Computed values

| Compound | Symmetry | System | Theory | Remark | Result |
|---|---|---|---|---|---|
| ordered Ga<sub>0.875</sub>Al<sub>0.125</sub>As | F-43m | interstitial Li atom, ordered phase of the alloy | HSE06 + a hydrogenic model with r2SCAN's band mass | a lower state may be missing; spin-orbit coupling matters here, and is left out; this method missed its lab check | (+1/0) donor level above the valence band 1.48 eV; (+1/0) donor level below the conduction band 0.00 eV |
| product complex of the gas-phase abstraction Rh(MeCp)(chd) + O → Rh(cyclo[C(CH2)CHCHCHCH])(chd) + OH | - | triplet; chd: 1,3-cyclohexadiene | PBE0-D3(BJ)//ωB97X-D3(BJ) | not checked against measurements | ΔH(298 K) relative to separated reactants -193.0 kJ/mol |
| 4H-SiC | - | K substituting for C, 4H phase, h site of the C sublattice, +1 charge state, spin moment 2 μ<sub>B</sub> | HSE06 hybrid DFT | from a small supercell, whose images affect the defect strongly | distance between K and its 4 nearest Si neighbours 2.63 Å; longitudinal force constant Φ<sub>L</sub>(K–Si) for the 4 Si atoms nearest to K 5.4 eV/Å² |
| w-AlN | - | Ag substituting for Al, charge +1, spin 3/2, about C3v symmetry, nucleus: Al with 4 N at 1.87 to 1.89 Å, 3.17 Å from the atom with the most spin, mean of 6 alike | HSE06 hybrid DFT | the isotropic part lacks core polarization | ²⁷Al isotropic hyperfine coupling constant -5.61 MHz; axial part b of the aluminum-27 hyperfine interaction (A∥ = A<sub>iso</sub> + 2b) 0.42 MHz |
| monoclinic HfO<sub>2</sub> | - | defect pair of Si substituting for Hf and Zr substituting for Hf, charge -1, C1 symmetry, local vibrational mode: the 2nd highest of 2, mainly a stretch of O-Si | PBEsol at r2SCAN's lattice | its lab check passed, but had no case like this; may lie within the host's longitudinal optical band | harmonic frequency 793 cm⁻¹ |
| excess Ge atom in non-crystalline AlN | - | charge state 0, averaged over cells | r2SCAN meta-GGA | a learned potential made the glass | q<sub>Bader</sub>(Ge) at the migration saddle -0.30 e; M<sub>tot</sub> at the migration TS 0.0 μ_B; NN distance of Ge (migration transition state, TS) 1.91 Å; glass strain energy at the top of the migration barrier 6.19 eV |
| alpha-quartz SiO<sub>2</sub> | - | defect pair of S substituting for O and Zr substituting for Si, most stable geometry for each charge state | DD-r2SCAN | depends on the cell's size; not checked against measurements | P<sub>min</sub> (q = +2, E<sub>F</sub> at VBM), lowest principal value of the elastic dipole tensor P<sub>ij</sub> (P > 0 for expansion) -13.7 eV; intermediate principal value of the elastic dipole tensor (positive = expansive) for charge state +2, Fermi level at the VBM 3.7 eV; P<sub>max</sub>(q = +2, E<sub>F</sub> = E<sub>VBM</sub>), largest eigenvalue of the elastic dipole tensor (positive = expansion) 20.2 eV |
| decomposition of adsorbed CCC to adsorbed C2 and adsorbed atomic carbon on Al/Ru-terminated RuAl(110) | - | - | r2SCAN+rVV10//rev-vdW-DF2 | the same calculation in rev-vdW-DF2 missed its lab check; the slab's lower magnetic state isn't used | activation energy (E<sub>a</sub>) relative to the adsorbed reactant state 1.02 eV |
| Os1 Si1 | Pm-3m | isolated [100] nanowire with a diameter of 0.57 nm, made, 6 atoms/cell, cell formula Os<sub>3</sub>Si<sub>3</sub>, 300 K, I ∥ wire axis | RPBE on rescaled r2SCAN geometries | not checked against measurements; functionals differ widely on its moments; its moments gain little, and may vanish with more k-points; very sensitive to the Fermi level | ballistic conductance at -0.2 eV relative to the Fermi level 2.60 G₀; ballistic conductance at -0.1 eV relative to the Fermi level 2.65 G₀; ballistic conductance at +0.1 eV relative to the Fermi level 4.82 G₀; ballistic conductance at +0.2 eV relative to the Fermi level 5.01 G₀ |
| dissociation of adsorbed BH<sub>2</sub>OC(CH<sub>3</sub>)(CHC(CH<sub>3</sub>)(O)) into acac* and BH<sub>2</sub>* on Ru(0001) | - | acac: acetylacetonate | optB88-vdW//rev-vdW-DF2 | the same calculation in rev-vdW-DF2 missed its lab check; a lower, chelated state may have been missed | activation energy (E<sub>a</sub>) relative to the adsorbed reactant state 1.01 eV |
| an N vacancy with added 2 H near the interface of SiO2 on the polar faces of GaN | - | 1.3 Å into the GaN from interface 1, the Ga face, (0001), of GaN against SiO2 | HSE06 hybrid DFT | one site in one model; the defect moves or rebonds away from this site; includes a wider rearrangement of the stack; its depth differs with its charge; this method missed its lab check | ε(+1/-1) − E<sub>VBM</sub>, GaN 3.21 eV |
| free-standing wz-GaN(0001) (bulk space group P6_3mc, thickness of 7 cation layers) | - | 2×2 cell of 35 Å², terminated by 3 OH⁻ (positive face) and 3 H⁺ (negative face), with 1 Ga replaced by Sc in the surface cation layer at the positive face | r2SCAN+rVV10 | not checked against measurements | solution energy (taking up rock-salt ScN and giving off wurtzite GaN) -0.798 eV per Sc |
| GaN(0001), with H on three in four of the top Ga atoms | - | recoil ejection of H from the surface, outermost H coordinated to 1 Ga of the surface, one run after a 3.63 eV kick straight out along the normal, lateral cell area 1.05 nm², 0 K | r2SCAN molecular dynamics | - | restoring force on H at 2.15 fs 2.70 eV/Å; restoring force on H at 4.93 fs 2.24 eV/Å; restoring force on H at 9.04 fs 0.79 eV/Å; restoring force on H at 13.83 fs 0.39 eV/Å |
| fluorinated α-Al<sub>2</sub>O<sub>3</sub>(0001) with 15.3 F/nm² | - | reaction Al(SCH3)* + F* + CH3SH(g) → Al(SCH3)2* + HF(g) at a top Al atom (originally bonded to 3 O and 3 F), surface area of 1.37 nm² per cell | ωB97M-V//r2SCAN+rVV10 | not checked against measurements; a state may be metastable | ligand-uptake reaction energy 1.90 eV |
| surface reaction CH<sub>3</sub>OH_ads → CH<sub>2</sub>OH_ads + H_ads on Mo(321) with 3.0 × 10¹⁴ cm⁻² of preadsorbed (CH<sub>3</sub>)<sub>3</sub>CN | - | in-plane cell area 1.67 nm² | optB88-vdW//rev-vdW-DF2 | the same calculation in rev-vdW-DF2 missed its lab check on clean surfaces' barriers; the layer has a lower arrangement that the search missed; the layer rearranges into a higher form than its reference, and a lower one may exist; the search may have missed a lower arrangement of the layer | activation energy (E<sub>a</sub>) relative to the adsorbed reactant state 0.95 eV; reverse E<sub>a</sub> relative to isolated adsorbed products 1.65 eV |
| oxygen interstitial near the interface between monoclinic HfO<sub>2</sub>(001) and amorphous SiO<sub>2</sub> | - | 6.3 Å into the monoclinic HfO2 from interface 1, bonded to 3 Hf + 1 O at charge +2, bonded to 3 Hf at charge -2 | r2SCAN meta-GGA | one site in one model; the same calculation in HSE06 missed its lab check | height of the +2/0 charge-state transition level above the valence band maximum of monoclinic HfO<sub>2</sub> 0.65 eV |